{"formula": "Al4Ga3Ag2TlSe12", "sg": "P21", "xc": "r2SCAN", "theoretical bandgap [eV]": 2.33}
{"formula": "Ni3Dy2B6", "sg": "Cmmm", "case": "compare: mixture", "xc": "LDA", "remark": "4f levels left out", "DFT-LDA atomic volume [Å^3/atom]": 9.97, "LDA formation energy [eV per atom]": -0.632}
{"formula": "Ca3SiO4I2", "sg": "P-1", "xc": "HSE06", "theoretical bandgap [eV]": 4.77}
{"formula": "orthorhombic NaTaO3", "sg": "Pnma", "case": "(012) surface", "xc": "r2SCAN", "surface energy [J m⁻²]": 1.28}
{"formula": "InN", "sg": "P42/mnm", "xc": "HSE06", "theoretical smallest direct gap [eV]": 0.78, "experimental value": "InN (P63mc): band gap 0.7 eV (300 K, direct)"}
{"formula": "wollastonite-type calcium metagermanate", "xc": "r2SCAN", "B0 [GPa]": 88, "experimental value": "bulk modulus 82 GPa (wollastonite)"}
{"formula": "Sn8Ge", "sg": "P1", "xc": "r2SCAN", "volumetric mass density [g/cc]": 5.19, "ΔE vs. competing phases [meV per atom]": 65, "E_coh per atom [eV per atom]": 3.23}
{"formula": "chalcopyrite-type LiPN2", "xc": "r2SCAN", "volumetric mass density [g/cc]": 2.95, "ΔE vs. competing phases [meV per atom]": -212, "E_coh per atom [eV per atom]": 4.60}